Simulation summary

Crystal, Space group, Case, Functional, Remark, E_min of H ions to transfer Ed (any surviving defect) [eV], E_min of He ions to transfer Ed (any surviving defect) [eV], E_min of B ions to transfer Ed (any surviving defect) [eV], E_min of F ions to transfer Ed (any surviving defect) [eV], E_min of Ar ions to transfer Ed (any surviving defect) [eV], E_min of As ions to transfer Ed (any surviving defect) [eV]
AlF3 (aluminium fluoride), -, "aluminum recoil atom, α-AlF3, 6 F neighbours, 176-atom supercell at 0 K, PKA direction [1 -0.14 -0.86 -0.18], 22° from the closest bond direction, impact parameter 0.5 Å with the F atom 4.1 Å ahead", r2SCAN molecular dynamics, not checked against measurements; from the kinematics of one head-on collision with a free atom, 387, 120, 65.9, 55.5, 55.9, 69.1
InP, F-43m, "recoiling In atom, bonded to 4 P, 144-atom cell at 0 K, kicked along [0.27 -0.77 1], 48° from pointing at a bonded neighbour, on a line that passes 1.0 Å from the In atom 4.0 Å ahead", r2SCAN molecular dynamics, not checked against measurements; from the kinematics of one head-on collision with a free atom, 435, 115, 47.7, 30.8, 19.6, 15.7
InGaAs2, -, "recoiling As atom, CuAu-ordered zinc blende structure, bonded to 2 Ga and 2 In, 144-atom cell at 0 K, kicked along [-1 0.89 0.53], 12° from pointing at a bonded neighbour, on a line that passes 0.5 Å from the Ga atom 2.4 Å ahead", r2SCAN molecular dynamics, not checked against measurements; from the kinematics of one head-on collision with a free atom, 198, 54.0, 23.6, 16.1, 11.5, 10.4